Simulation summary

Task: estimate the ωB97X-D3(BJ) result for gaseous SiCl3(OMe)⁻ (doublet, anion of: trichloro(methoxy)silane).
Answer: Hirshfeld partial charge on silicon 0.21 e, lowest net atomic charge on Cl from Hirshfeld population analysis -0.35 e, most positive chlorine Hirshfeld atomic charge -0.25 e, Hirshfeld (stockholder) charge of coordinated methoxide -0.27 e, unpaired spin population on silicon from Hirshfeld analysis 0.54 and minimum Hirshfeld spin population on any Cl atom 0.06

Task: estimate the ωB97X-D3(BJ) result for gaseous SiCpF (name: (cyclopentadienyl)fluorosilicon).
Answer: Hirshfeld partial charge on silicon 0.29 e, Hirshfeld charge on the Cp ligand -0.06 e and Hirshfeld partial charge on fluorine -0.23 e

Task: estimate the ωB97X-D3(BJ) result for gaseous SiCpH2⁺ (singlet, cation of: (cyclopentadienyl)dihydridosilicon).
Answer: Hirshfeld partial charge on silicon 0.55 e, Hirshfeld charge on the Cp ligand 0.48 e and Hirshfeld charge per terminal H on the central Si atom -0.01 e

Task: estimate the ωB97X-D3(BJ) result for gaseous SiH(NH2)2⁻ (singlet, anion of: diamidohydridosilicon).
Answer: Hirshfeld partial charge on silicon -0.23 e, net Hirshfeld charge on the single-atom hydrogen ligand of the central silicon -0.17 e and q_Hirshfeld per amido ligand -0.30 e

Q: What does ωB97X-D3(BJ) give for gaseous SiF(OMe)2⁺ (singlet, cation of: fluorodimethoxosilicon)?
A: The Hirshfeld partial charge on silicon is 0.93 e, the Hirshfeld partial charge on fluorine is -0.10 e and the net charge of each methoxo ligand from Hirshfeld analysis is 0.09 e.

Task: estimate the ωB97X-D3(BJ) result for gaseous SiCl(NMe2)⁺ (doublet, cation of: chloro(dimethylamido)silicon).
Answer: Hirshfeld partial charge on silicon 0.66 e, Hirshfeld partial charge on chlorine 0.09 e, Hirshfeld charge of the dimethylamido group 0.26 e, unpaired spin population on silicon from Hirshfeld analysis 0.75, unpaired spin population on chlorine from Hirshfeld analysis 0.15 and spin population (Hirshfeld) on N(CH3)2 0.10

Q: What does ωB97X-D3(BJ) give for gaseous SiFClI⁻ (singlet, anion of: chlorofluoroiodosilyl radical)?
A: The Hirshfeld partial charge on silicon is -0.01 e, the Hirshfeld partial charge on fluorine is -0.27 e, the Hirshfeld partial charge on chlorine is -0.32 e and the Hirshfeld partial charge on iodine is -0.40 e.

Task: estimate the ωB97X-D3(BJ) result for gaseous Si(OH)(OtBu) (name: (tert-butoxo)(hydroxo)silicon).
Answer: Hirshfeld partial charge on silicon 0.26 e, net Hirshfeld charge of the hydroxide ligand -0.15 e and Hirshfeld charge on the tert-butoxide ligand -0.12 e

Q: What does ωB97X-D3(BJ) give for gaseous SiH2I (name: iodosilyl radical)?
A: The Hirshfeld partial charge on silicon is 0.19 e, the partial charge per H atom (Hirshfeld) is -0.06 e, the Hirshfeld partial charge on iodine is -0.07 e, the unpaired spin population on silicon from Hirshfeld analysis is 0.75, the Hirshfeld spin population per H atom is 0.05 and the unpaired spin population on iodine from Hirshfeld analysis is 0.14.

Task: estimate the ωB97X-D3(BJ) result for gaseous SiN⁺ (triplet, cation of: silicon mononitride).
Answer: Hirshfeld partial charge on silicon 0.98 e, Hirshfeld partial charge on nitrogen 0.02 e, unpaired spin population on silicon from Hirshfeld analysis 0.36 and unpaired spin population on nitrogen from Hirshfeld analysis 1.64

Q: What does ωB97X-D3(BJ) give for gaseous SiCl2(NCMe) (name: (acetonitrile)dichlorosilicon)?
A: The Hirshfeld partial charge on silicon is 0.14 e, the partial charge per Cl atom (Hirshfeld) is -0.22 e and the Hirshfeld charge on the acetonitrile ligand is 0.29 e.

Q: What does ωB97X-D3(BJ) give for gaseous Si(NHtBu)⁺ (singlet, cation of: (tert-butylamido)silicon)?
A: The Hirshfeld partial charge on silicon is 0.65 e and the Hirshfeld charge on the tert-butylamido ligand is 0.35 e.

Task: estimate the ωB97X-D3(BJ) result for gaseous SiHFBr2 (name: dibromofluorosilane).
Answer: Hirshfeld partial charge on silicon 0.38 e, Hirshfeld partial charge on hydrogen -0.05 e, Hirshfeld partial charge on fluorine -0.19 e and partial charge per Br atom (Hirshfeld) -0.07 e

Q: What does ωB97X-D3(BJ) give for gaseous SiH2(nPr)⁺ (singlet, cation of: dihydrido(propyl)silicon)?
A: The Hirshfeld partial charge on silicon is 0.62 e, the Hirshfeld charge per terminal H on the central Si atom is -0.01 e and the Hirshfeld charge on the propyl ligand is 0.40 e.

Q: What does ωB97X-D3(BJ) give for gaseous SiHFBr⁻ (singlet, anion of: bromofluorosilyl radical)?
A: The Hirshfeld partial charge on silicon is -0.14 e, the Hirshfeld partial charge on hydrogen is -0.16 e, the Hirshfeld partial charge on fluorine is -0.30 e and the Hirshfeld partial charge on bromine is -0.41 e.

Q: What does ωB97X-D3(BJ) give for gaseous SiMe2(OEt) (name: ethoxodimethylsilicon)?
A: The Hirshfeld partial charge on silicon is 0.31 e, the least positive Hirshfeld charge on one methyl ligand is -0.09 e, the highest Hirshfeld charge on any one methyl ligand is -0.07 e, the Hirshfeld charge of the OEt ligand is -0.15 e, the unpaired spin population on silicon from Hirshfeld analysis is 0.72 and the min. Hirshfeld spin on one Me ligand is 0.08.

Q: What does ωB97X-D3(BJ) give for gaseous Si(vinyl)3⁺ (singlet, cation of: trivinylsilicon)?
A: The Hirshfeld partial charge on silicon is 0.61 e and the Hirshfeld charge on each vinyl ligand is 0.13 e.

Q: What does ωB97X-D3(BJ) give for gaseous SiH2F(NsBu2)⁺ (doublet, cation of: (di-sec-butylamino)fluorosilane)?
A: The Hirshfeld partial charge on silicon is 0.53 e, the Hirshfeld charge per terminal H on the central Si atom is -0.04 e, the Hirshfeld partial charge on fluorine is -0.16 e, the Hirshfeld charge on the di-sec-butylamido ligand is 0.70 e, the unpaired spin population on silicon from Hirshfeld analysis is 0.04 and the Hirshfeld spin population on each terminal H atom bonded to the central Si is 0.

Q: What does ωB97X-D3(BJ) give for gaseous Si(iBu)Cl3 (name: trichloro(isobutyl)silane)?
A: The Hirshfeld partial charge on silicon is 0.36 e, the Hirshfeld charge on the isobutyl ligand is -0.02 e and the partial charge per Cl atom (Hirshfeld) is -0.11 e.

Task: estimate the ωB97X-D3(BJ) result for gaseous SiF(OMe)3 (name: fluorotrimethoxysilane).
Answer: Hirshfeld partial charge on silicon 0.57 e, Hirshfeld partial charge on fluorine -0.21 e and net charge of each methoxo ligand from Hirshfeld analysis -0.12 e

Q: What does ωB97X-D3(BJ) give for gaseous SiCl3(NHtBu)⁺ (doublet, cation of: (tert-butylamino)trichlorosilane)?
A: The Hirshfeld partial charge on silicon is 0.43 e, the partial charge per Cl atom (Hirshfeld) is 0.00 e, the Hirshfeld charge on the tert-butylamido ligand is 0.58 e, the unpaired spin population on silicon from Hirshfeld analysis is 0.04, the Hirshfeld spin population per Cl atom is 0.02 and the Hirshfeld spin population on the tert-butylamido ligand is 0.91.

Task: estimate the ωB97X-D3(BJ) result for gaseous SiI(OMe) (name: iodo(methoxo)silicon).
Answer: Hirshfeld partial charge on silicon 0.28 e, Hirshfeld partial charge on iodine -0.16 e and Hirshfeld (stockholder) charge of coordinated methoxide -0.12 e

Q: What does ωB97X-D3(BJ) give for gaseous SiH2FCl⁺ (doublet, cation of: chlorofluorosilane)?
A: The Hirshfeld partial charge on silicon is 0.67 e, the lowest net atomic charge on H from Hirshfeld population analysis is 0.04 e, the most positive hydrogen Hirshfeld atomic charge is 0.12 e, the Hirshfeld partial charge on fluorine is -0.11 e, the Hirshfeld partial charge on chlorine is 0.27 e and the unpaired spin population on silicon from Hirshfeld analysis is 0.16.

Task: estimate the ωB97X-D3(BJ) result for gaseous SiMe2Et (name: ethyldimethylsilicon).
Answer: Hirshfeld partial charge on silicon 0.27 e, Hirshfeld charge q(CH3) of each methyl ligand -0.09 e, Hirshfeld (stockholder) charge of the coordinated ethyl group -0.08 e, unpaired spin population on silicon from Hirshfeld analysis 0.75, Hirshfeld spin density on each methyl ligand 0.08 and net Hirshfeld spin population (α − β) on CH2CH3 0.09